Calculated properties

hydroxylated bixbyite In2O3(111) surface with 3.4 bridging OH groups per nm², surface In atom (bonded to 5 O, and to O of the adsorbate; 1.2 Å below the adsorbate-free surface's top heavy atom; In-O 2.09 to 2.48 Å, In-adsorbate O 2.12 Å) beside intact adsorbed HCOOH, coverage 0.56 × 10¹⁴ cm⁻² | HSE06 ΔSCF on r²SCAN+rVV10 geometries (remark: at best metastable, as a reacted form is lower) | ΔEB(In 3d5/2) relative to the substrate line 0.53 eV
clean (110)-oriented InP surface, surface In atom (bonded to 2 P, and to F and Cl of the adsorbate; 0.7 Å below the adsorbate-free surface's top heavy atom) beside reacted ClF3 (split into Cl (on In and P), 2 × F (on In) and F (on P)), coverage 0.68 × 10¹⁴ cm⁻² | HSE06 ΔSCF on r²SCAN+rVV10 geometries (remark: its lab check passed, but had no case like this; other products may be lower) | ΔEB(In 3d5/2) relative to the substrate line 0.72 eV